Simulation summary

r²SCAN+rVV10 run on Sc2CuInO5 (P3m1) finished: cell length a = 3.253 Å, c-axis lattice parameter = 11.94 Å, mass density = 5.287 g cm⁻³, mean distance to the closest neighbouring atom = 2.089 Å
DFT (PBEsol) run on Sc4IrNi2Zn (R-3m), -1% uniaxial strain along [1-100] finished: density of states N(E) averaged over approximately EF ± 0.2 eV = 0.619 states/eV per atom, energy difference ΔE with respect to the unstrained lattice = 0.740 meV per atom, σ (uniaxial, tension positive) = -1.433 GPa
HSE06+D3(BJ) run on Cu4Sb4Se3STe4 (Pm) finished: theoretical smallest direct gap = 0.885 eV
B1WC run on AgAlSiTe4 (I-4) finished: theoretical smallest direct gap = 2.518 eV
DFT (PBEsol) run on Mn3Pt5 (P2/m), -1% biaxial strain in the (001) plane finished: density of states N(E) averaged over approximately EF ± 0.4 eV = 0.681 states/eV per atom, maximum spin magnetic moment on a single atom = 3.566 Bohr magnetons, energy difference ΔE with respect to the unstrained lattice = 3.485 meV per atom, mean in-plane stress σ∥ (positive = tensile) = -3.977 GPa
PET-OMat-S (machine-learned potential) run on La5TiSe4 (I4/m) finished: lowest q = 0 optical phonon frequency ν_opt (minus sign if imaginary) = 44.15 cm⁻¹
DFT (r2SCAN) run on MgZnS2 (P3m1) finished: directional harmonic mean hole mass ⟨1/mh*⟩⁻¹ = 0.550 m₀
mBJ run on SrAuO2 (C2/m), -1% uniaxial strain along [010] finished: directional harmonic mean hole mass ⟨1/mh*⟩⁻¹ = 0.847 m₀
WC run on Ba2FeTaO6 (Fm-3m), spins 120° spiral finished: net magnetization = 0.00 μ_B/atom
hybrid DFT (HSE06) run on V6CrOsRu4 (Immm) finished: average volume per atom = 12.9 A^3/atom
SG4 run on NaMg2AlSe4 (I-42m) finished: second-order elastic constant C13 = 36.65 GPa, second-order elastic constant C33 = 30.68 GPa, second-order elastic constant C44 = 20.00 GPa, polycrystalline Poisson's ratio ν (Hill average) = 0.367, isotropic aggregate VP = 3.812 km s⁻¹, transverse acoustic velocity vT in polycrystalline form = 1.745 km s⁻¹
HLE17 run on InB3N4 (Cm) (remark: doubtful) finished: directional harmonic mean hole mass ⟨1/mh*⟩⁻¹ = 0.648 m₀
rMS-RPBEl run on In6P4AsSb (P3m1) finished: average volume per atom = 28.2 A^3/atom
hybrid DFT (HSE06) run on Cr3Ge (Fm-3m), +1% biaxial strain in the (111) plane, other dimensions held finished: net magnetization = 0.50 μ_B/atom
optB88-vdW run on C14H18Ag2Cl4P2 (C2/m) (remark: doubtful: it includes the strain energy of another functional's geometry) finished: heat of formation = -0.11 eV/atom
DFT (r2SCAN) run on Ru12Al2Ge (I4/m) finished: mass density = 10.82 g cm⁻³, mean distance to the closest neighbouring atom = 2.643 Å, cell length a = 6.016 Å, c-axis lattice parameter = 11.36 Å, avg. NN distance at the Ge site (12 neighbors) = 2.701 Å
DFT (PBEsol) run on Sr4Te3S (Pm-3m) finished: heat of formation = -1.79 eV/atom
MACE-MPA-0 (machine-learned potential) run on Fe3Sn2 (R-3m), -1.5% biaxial strain in the (0001) plane finished: energy difference ΔE with respect to the unstrained lattice = 4.900 meV per atom, mean in-plane stress σ∥ (positive = tensile) = -3.437 GPa
DFT (r2SCAN) run on YTiF6 (Fm-3m), -0.5% biaxial strain in the (110) plane finished: maximum spin magnetic moment on a single atom = 0.900 Bohr magnetons
DFT (LDA) run on Mg3Pt3Al2 (Immm) finished: density of states N(E) averaged over approximately EF ± 0.2 eV = 0.293 states/eV per atom
WC run on Mg3NbAu4 (P4/mmm), +1% biaxial strain in the (001) plane finished: theoretical E_gap = 0.00 eV
DFT (PBEsol) run on GaSc2N3 (Cmcm) finished: average volume per atom = 12.4 A^3/atom
MACE-MPA-0 (machine-learned potential) run on CoNi3Si4 (R3), +2% biaxial strain in the (11-20) plane finished: average volume per atom = 11.3 A^3/atom
PET-OMat-S (machine-learned potential) run on V2CoSn (Immm) finished: lowest q = 0 optical phonon frequency ν_opt (minus sign if imaginary) = 139.0 cm⁻¹